Calculated properties

Formula  Symmetry  Case  measured  Functional  Remark  Result
Cu2ZnSnS4  I-42m, #121  neutral Cu vacancy (V_Cu), 32-atom supercell  -  PBEsol  -  calculated largest energy gap near the Fermi level 0.261 eV; calculated electronic gap between occupied and empty levels 0.000 eV
GaSb  I-4m2, #119  neutral Ga vacancy (V_Ga), (001) biaxial strain ε = +3%, 32-atom cell, Ga-rich limit  -  WC  doubtful: it includes the strain energy of another functional's geometry  E_f 2.03 eV
(010) SrLaPd4As4 surface  C2/m, #12  6.5 Å thick layer  -  PBEsol  -  average nearest-neighbor distance 2.602 angstrom; film thickness measured between the outermost atomic centers 4.688 angstrom; separation of the closest pair of atoms 2.428 angstrom
(001) SrCaSi surface  Pnma, #62  9.1 Å thick layer  -  HSE06  -  calculated VBM–CBM gap 0.59 eV
(001) ST12 Ge surface  -  5.3 Å thick hydrogen-passivated film  -  HSE06@PBE  -  E_vac − E_CBM 3.05 eV
InGaSSe  P63mc  sheet, 2 layers  -  MACE-MPA-0+D3(BJ) (machine-learned potential)  -  cleaving energy 0.28 J m-2
WSeTe  P3m1, #156  neutral Te antisite on the Se site (Te_Se) (site 3 of 4), 36-atom supercell  -  rev-vdW-DF2  -  average outward displacement of the defect's nearest neighbors 0.105 angstrom; maximum displacement of a host atom from its unrelaxed position 0.105 angstrom
TiTaC2  Pmm2, #25  neutral Ta vacancy (V_Ta), relative to the pure elements, supercell of 32 atoms  -  SevenNet-l3i5 (machine-learned potential)  -  E_f 4.39 eV
ordered Ga0.75Al0.25As0.75Sb0.25  Pmm2, #25  -  -  PBE+D3  -  volume per atom 25.0 Å3/atom
ordered Hf0.5Ti0.5O2  I41/a, #88  -  Hf0.5Ti0.5O2 (orthorhombic, Pbcn): optical gap 3.42 eV (film, as deposited, indirect allowed transition, XPS Hf:Ti 0.48:0.52, optical absorption)  PW91  -  calculated VBM–CBM gap 3.17 eV
α-SnO  -  -  -  LDA  -  DOS within ~0.2 eV of EF 0.056 states/eV per atom
ordered Ba0.5Ca0.5HfO3  I-42m, #121  -  -  PBEsol  -  calculated VBM–CBM gap 4.20 eV
(010) CaCdS2O8 surface  Amm2, #38  10.4 Å thick layer  -  HSE06@PBE  -  calculated direct gap Eg,dir 5.665 eV
(110) Y2Sc2InN5 surface  I4mm, #107  9.4 Å thick layer  -  PBEsol  -  surface formation energy 1.00 J m-2
GaAl5As6  C2/m, #12  neutral Ga antisite on the Al site (Ga_Al) (site 2 of 3), 36-atom supercell  -  r2SCAN  -  DOS within ~0.4 eV of EF 0.241 states/eV per atom
TiV2H4  I41/a, #88  -  -  PBE  -  volume per atom 7.6 Å3/atom
InAlPAs  Pmn21  -  -  PBEsol  -  ρ_calc 4.294 g cm⁻³; average nearest-neighbor distance 2.452 angstrom; cell parameter a 4.064 angstrom; lattice constant b 7.090 angstrom; lattice parameter c 6.650 angstrom; mean bond length at the Al site for 4-fold coordination 2.423 angstrom
(001) B20 RuGe surface  P213, #198  4.9 Å thick layer  -  PBE  -  average nearest-neighbor distance 2.415 angstrom; film thickness measured between the outermost atomic centers 3.098 angstrom; separation of the closest pair of atoms 2.415 angstrom
(11-20) AgAl3 surface  P-6m2, #187  7.2 Å thick layer  -  PBEsol  -  surface formation energy 1.08 J m-2
ordered Al0.5Ga0.5Te0.5Se0.25S0.25  -  sheet  -  r2SCAN  doubtful  E_vac − E_CBM 3.68 eV
K2HgO2  I4/mmm, #139  -  -  MS2  doubtful: it includes the strain energy of another functional's geometry  ΔHf -1.14 eV/atom
Ti3CN2  I4/mmm  neutral N vacancy, 30-atom cell, from the pure elements  -  r2SCAN  -  E_f 3.08 eV
ZrTiSeS5  Pm  -  -  vdW-DF-cx  -  calculated VBM–CBM gap 0.47 eV
ordered Mg0.25Zn0.75O  P3m1, #156  -  -  MACE-MPA-0 (machine-learned potential)  -  volume per atom 12.3 Å3/atom
(010) ordered GeS0.2Te0.8 surface  Cm, #8  8.3 Å thick layer  -  LDA  -  E_vac − E_CBM 4.30 eV
Cd3HgTe3S  Cm  -  -  PBEsol  -  mean bond length at the Te site for 4-fold coordination 2.799 angstrom; mean bond length at the S site for 4-fold coordination 2.598 angstrom
TiVSnS6  Cm  -  -  PBE+D3(BJ)  -  average spacing between neighboring layers 5.505 angstrom
(11-20) ordered Hf0.5Zr0.5 surface  P-6m2, #187  9.6 Å thick layer  -  PBEsol  -  E_vac − EF 3.17 eV
FeCoB2  Pmc21  (010) surface, 11.7 Å film  -  PBEsol  -  magnetic moment per atom 0.32 μB per atom
(110) NiCuAl2 surface  P4/mmm, #123  8.3 Å thick layer  -  PBEsol  doubtful: it includes the strain energy of another functional's geometry  surface formation energy 1.56 J m-2
CdCl2  R-3m, #166  sheet, 3-layer-thick film  -  LDA  -  E_vac − E_CBM 4.78 eV
ordered Cd0.5Zn0.5O  R3m, #160  -  -  PBEsol  doubtful  elastic tensor component C44 16.29 GPa; ν_VRH 0.407; polycrystalline P-wave velocity 4.852 km s⁻¹; polycrystalline transverse sound velocity 1.921 km s⁻¹; Debye temperature from elastic constants 270.4 K